- ordered Hf0.5Zr0.5O2 (Pc), H interstitial complexed with a La-on-Hf substitution, polar orthorhombic phase, alternating Hf/Zr (001) layers, charge state 0: r2SCAN Bader charge of O (one atom 2.9 Å from the defect's centre) -1.36 e, Bader charge of Hf (one atom 3.0 Å from the defect's centre) 2.64 e, Bader charge of O (one atom 3.1 Å from the defect's centre) -1.33 e, Bader charge of O (one atom 3.2 Å from the defect's centre) -1.35 e, Bader charge of O (mean over 3 atoms 3.5 Å from the defect's centre) -1.33 e, Bader charge of Zr (one atom 3.8 Å from the defect's centre) 2.65 e
- a-SiO2 functionalized with OH at 4.1 groups/nm², surface O atom (bonded to Si, and to Hf of the adsorbate; 0.7 Å below the adsorbate-free surface's top heavy atom) beside reacted Hf(OiPr)4 (split into C9H21HfO3 (on O) and C3H7O (on Si)), 0.34 nm⁻² coverage: r2SCAN on r2SCAN+rVV10 geometries (remark: one small patch, and a learned potential made the glass; the surface is metastable, as it has a lower form; other products may be lower) Bader charge of O (ground state) -1.51 e, Bader charge of O (with the core hole, counting its charge) -0.85 e